{"compound": "FeNi4Pt2 (11-20) surface", "space_group": "R-3m", "system": "5.3 Å film", "method": "DFT-PBE", "net moment [μB per atom]": 0.94}